DFT results

Q: What does r2SCAN give for a nitrogen-for-oxygen substitution (NO) (site 1 of 4) in ordered Hf0.5Ti0.5O2 (P21/m, no. 11) (1/16 substitution)?
A: The a-axis lattice constant is 6.167 angstrom, the cell length b is 3.849 angstrom, the c is 9.373 angstrom, the mean distance between the dopant and its 3 nearest neighbours is 2.138 angstrom and the volume change per atom is 0.128 %.

Experimentally, MoS2 (P63/mmc) has an electron affinity of 4 eV.
Task: estimate the revPBE result for a two-dimensional (2D) nanosheet of 3R-molybdenum disulfide (1-layer slab).
Answer: conduction band minimum below the vacuum level 4.10 eV

Q: What does MACE-MPA-0 (machine-learned potential) give for the (010) surface of TiTaNbC3 (Imm2) (4.4 Å film)?
A: The surface energy σ is 2.05 J m⁻².

In experiments on MoO3 (Pnma), the electron affinity is 6.4 eV.
Task: estimate the PBE result for a sheet of α-MoO3 (Pnma) (1 layer).
Answer: conduction band minimum below the vacuum level 6.54 eV

Task: estimate the LDA result for a two-dimensional (2D) nanosheet of 2H-lead iodide (P-3m1, no. 164) (thickness of 2 layers).
Answer: ionization potential 6.52 eV

Q: What does PBEsol give for the (001) surface of C49 titanium disilicide (7.1 Å thick layer)?
A: The surface energy σ is 1.88 J m⁻².

Task: estimate the PBEsol result for a tantalum-for-titanium substitution (TaTi) in NbTiGe4 (F222, no. 22) (16.7% Ta-doped).
Answer: density of states N(E) averaged over approximately E_F ± 0.4 eV 0.361 states/eV per atom

Task: estimate the r2SCAN result for a neutral vacant silicon site (VSi) (site 7 of 8) in ordered Hf0.125Ti0.875Si (Pm, no. 6) (cell size N_atoms = 32).
Answer: density of states N(E) averaged over approximately E_F ± 0.4 eV 0.494 states/eV per atom

Q: What does MACE-MPA-0 (machine-learned potential) give for the (11-20) surface of PbCd (R-3m, no. 166) (8.5 Å thick layer)?
A: The surface energy σ is 0.33 J m⁻².

Q: What does PBE give for the (001) surface of Ag2CO3 (P21/m) (9.8 Å film)?
A: The ionization potential is 6.18 eV.

Q: What does r2SCAN give for a lithium-for-beryllium substitution (LiBe) (site 3 of 3) in Be3Te2S (Cc, no. 9) (1/18 substitution)?
A: The substitution energy is 0.24 eV.

Task: estimate the PW91 result for Sn2Ag3Li3 (Pmmm, no. 47).
Answer: density of states N(E) averaged over approximately E_F ± 0.4 eV 0.319 states/eV per atom

Task: estimate the HSE06@PBE result for CuPt-ordered Ga0.5Al0.5As.
Answer: theoretical electronic band gap 1.63 eV

Q: What does PBE give for the (100) surface of tetragonal magnesium hydride (6.8 Å thick layer)?
A: The surface energy σ is 0.55 J m⁻².

Task: estimate the r2SCAN result for ordered Sn0.25Si0.5Ge0.25 (P3m1, no. 156).
Answer: density 4.244 g cm⁻³, mean nearest-neighbour distance 2.469 angstrom, a-axis lattice constant 4.080 angstrom, c 13.44 angstrom, average bond length from Ge to its 4 closest atoms 2.459 angstrom and average bond length from Si to its 4 closest atoms 2.507 angstrom

Task: estimate the PBEsol result for O substituting for F (1-fold site) in TlAlF4 (P4/mmm) (12.5% O).
Answer: cell spin magnetic moment 1 μB and highest spin moment of any atom 0.616 μB